* Hg6Se5Te (space group P3m1, trigonal): DFT (r2SCAN) average volume per atom 30.6 Å³ per atom